First-principles data

Within LAK on r²SCAN geometries, an O atom (bonded to 1 In and 2 Ga; 3.63 Å from the defect) (the higher in coupling of 2 such) at an O vacancy (charge 0; the missing O was bonded to 3 Ga; nearest metals Ga at 1.4 Å, Ga at 1.6 Å, Ga at 2.8 Å, Ga at 3.2 Å and Ga at 3.4 Å) in amorphous In-Ga oxide (In:Ga = 1:5) (remark: such values missed their lab check; a learned potential made the glass) is found to have a ¹⁷O quadrupolar coupling constant C_Q of 4.94 MHz. B on Al's site next to Sc on Al's site in wurtzite AlN (space group P63mc) (in its lowest form at each charge) was studied in r2SCAN meta-GGA (remark: not checked against measurements), where its trace of the relaxation volume tensor for q = +1, E_F at the VBM equals 2.7 Å3, its defect relaxation volume in charge state +1 at E_F = E_CBM equals 9.4 Å3, its ∂E^f/∂ε_biax, (001) plane, tensile ε > 0, q = +1, E_F = VBM equals -12 meV/%, its strain sensitivity of the defect formation energy under [100] uniaxial tensile stress, signed minimum over orientations (q = +1, Fermi level at VBM) equals -39 meV/% and its upper limit over orientations of the formation energy vs. tensile strain slope, uniaxial stress along [100], charge +1, Fermi energy at the valence band edge equals 65 meV/%. Al on Ga's site next to Mn on Ga's site in wurtzite GaN (space group P63mc) (charge 0, spin 2, about Cs symmetry, nucleus: Mn with 4 N at 1.95 to 2.02 Å, part of the defect and with the most spin) was studied in DD-PBE0 on HSE06 geometries, where its net spin within the atom's Voronoi cell equals 3.761 electrons. The reaction In* + 3 F* + 2 CH3COOH(g) → In vacancy + InF(CH3COO)2(g) + 2 HF(g) at a top In atom (originally bonded to 3 O and 3 F) on fluorinated bixbyite In2O3(111), with 3.4 F per nm² (1.78 nm² cell) was studied in r²SCAN+rVV10 (remark: this method missed its lab check on which materials etch), where its overall reaction energy per removed atom equals 5.44 eV. Within LAK on r²SCAN geometries, an O atom (bonded to 3 Ga; 3.01 Å from the defect) at interstitial H (charge -1; as a hydroxyl; nearest metals Ga at 2.4 Å, Ga at 2.6 Å, Zn at 2.7 Å, Ga at 3.0 Å and Ga at 3.2 Å) in amorphous ternary oxide containing gallium and zinc in a mole ratio of 5 to 1 (remark: such values missed their lab check; a learned potential made the glass; metals trap two of the electrons; includes a lasting rearrangement of the glass) is found to have a ¹⁷O quadrupolar coupling constant C_Q of 4.78 MHz. an O dangling bond (backed by one Si) with added H near the interface of amorphous SiO2 on monolayer MoS2 (0.8 Å into the a-SiO2 from interface 2) was studied in HSE06+D3(BJ) (remark: one site in one model; shallow levels aren't counted; a lower structure may be missing), where its energetically favoured defect charge q throughout the energy gap of single-layer MoS2 equals 0.00 e. Within transition-state theory on r²SCAN+rVV10, the reaction P=O + H2 → P(H)-OH of one molecule with one P=O bond in BPSG with an atomic ratio B:P:Si = 3:2:14 (modeled as Si28B6P4O75) (one typical site, bond length 1.45 Å, first shell of attacked P: O at 1.45, 1.56, 1.56, 1.58 Å, first shell of double-bonded O: 1 P) (remark: not checked against measurements; the glass is a bond-switching model; no tunnelling or back reaction) is found to have a decadic logarithm of the kinetic prefactor in s⁻¹ with the zero-point vibrational term at 900 °C of 12.6. Within r²SCAN on r²SCAN+rVV10 geometries, γ-InSe (R3m) with Zn on 2% of the In sites (3.4×10²⁰ cm⁻³) (bulk layered crystal, periodic array of neutral dopants, site beside 3 Se and 1 In (in its layer's lower half, along z), at the undoped r2SCAN+rVV10 lattice, site symmetry 3m, no spin-orbit coupling) (remark: the same calculation in HSE06 missed its lab check; another form is close in energy, and other methods may prefer it) is found to have a calculated ΔE_g (undoped host, same hole density, jellium background) of 0.011 eV, an absorption-edge upshift ΔE (undoped host + jellium, same hole concentration p) of 0.479 eV, an optical effective mass of the undoped host with the same number of holes in a jellium background of 0.490 m₀ and an unscreened Drude plasma frequency of the pure host with equivalent jellium-compensated hole doping of 0.978 eV. the SiHI2 adsorbate on the NiSi(111) slab with mixed Ni–Si termination and a pre-existing adlayer of 8.6 CO units per nm² (surface cell area 1.16 nm²) was studied in optB88-vdW//rev-vdW-DF2 (remark: the same calculation in rev-vdW-DF2 missed its lab check on clean surfaces; the layer rearranges into a higher form than its reference, and a lower one may exist; an adsorbed state may be short-lived), where its ΔΔE_ads vs. clean surface (positive = weaker binding) equals 1.59 eV. *CH2C(CH)CH2 → *CH2C(CH)CH + *H on the Al/Ru-terminated RuAl(110) facet was studied in rev-vdW-DF2 (remark: this method missed its lab check), where its E_a from the adsorbed reactant equals 0.59 eV. Within PBEsol on HSE06 geometries, Al on Si's site next to C on Si's site in 3C-SiC (space group F-43m) (3C polytype, charge 0, spin 1/2, about Cs symmetry, nucleus: C with 1 C at 1.69 Å and 3 Si at 1.92 to 1.93 Å, 2.6 Å from the atom with the most spin) is found to have an isotropic HFCC for ¹³C of 17.7 MHz, an anisotropic ¹³C HFC A_aniso (A∥ = A_iso + 2A_aniso) of 5.02 MHz and a net spin within the atom's Voronoi cell of 0.045 electrons. A Cr dopant on an Al site (Cr_Al) in cubic AlAs (total magnetization (μB): 2 for q = +1, 3 for q = 0) was studied in HISS (remark: may be a broken-symmetry spin state; this method missed its lab check), where its trap level E_t − E_v (1+/0) equals 0.33 eV and its donor ionization energy (1+/0) equals 2.05 eV. A Ga atom (bonded to 5 O; 3.29 Å from the defect) at interstitial H (charge +1; as a hydroxyl; nearest metals Ga at 2.5 Å, In at 2.6 Å, Ga at 2.6 Å, In at 2.7 Å and In at 2.9 Å) in amorphous ternary oxide containing indium and gallium in a mole ratio of 1 to 2 was studied in r2SCAN meta-GGA (remark: such values missed their lab check; a learned potential made the glass), where its ⁷¹Ga quadrupolar coupling constant C_Q equals -13.6 MHz and its electric-field-gradient (EFG) asymmetry η equals 0.26. the gas-phase dissociation WO(NMe2)⁺ → WO + NMe2⁺ (rearranged) was studied in ωB97M-V//ωB97X-D3(BJ) (remark: not checked against measurements; a ground state's spin is unsure; spin-contaminated), where its 0 K dissociation energy equals 1.99 eV. Within r²SCAN molecular dynamics, the recoil ejection of W from the surface of tungsten (110) (clean starting surface, added hydrogen coverage 21.2 nm⁻²) (W kicked along the outward surface normal with 10.82 eV, bonded by 10 W-W and 4 W-H bonds, 1.21 Å beneath the topmost atom, 0.85 nm² supercell, T = 0 K, single trajectory) is found to have a potential energy change ΔV at 216.29 fs along the trajectory of 10.09 eV, a potential energy change ΔV at 308.64 fs along the trajectory of 9.11 eV, a potential energy change ΔV at 387.36 fs along the trajectory of 9.42 eV and a potential energy change ΔV at 468.47 fs along the trajectory of 8.52 eV. Within PBEsol ΔSCF on r²SCAN geometries, a Mg dopant on an Al site neighboring a La dopant on an Al site (Mg_Al–La_Al) in alpha-Al2O3 (space group R-3c) (charge -1, atom: O with 2 Al at 1.78 to 1.89 Å, 1 Mg at 2.00 Å and 1 La at 2.12 Å, 2.0 Å from the defect) (remark: such values missed their lab check) is found to have an O 1s core-level shift relative to the perfect crystal of -1.36 eV.